Computed values

compound, space group, method, remark, formation enthalpy [eV atom⁻¹]
Ga6N2P3As, P3m1, LDA, doubtful: it includes the strain energy of another functional's geometry, -0.32